Computed values

α-Ge₃N₄, substitutional Al impurity at the Ge site; r2SCAN, against HSE06's band edges; acceptor charge transition level referenced to the VBM: 0.92 eV; deepest defect energy level (above the VBM or below the CBM, whichever is closer): 0.92 eV
ScAl3N4 [Amm2], Ca on Sc's site; r2SCAN, against HSE06's band edges; acceptor charge transition level referenced to the VBM: 1.48 eV